First-principles data

Crystal, Symmetry, Case, Method, Theoretical E_gap [eV]
InBiO4, "Cmmm, orthorhombic", +1.5% biaxial strain in the (001) plane, HSE06, 0.90
La2Au, Pnnm, on the lattice of La2Ir, WC, 0.00
NaBaAgSnS4, "I-4, tetragonal", at 1 GPa, HSE06, 2.30
scheelite-type CaWO4, -, -, HSE06, 5.70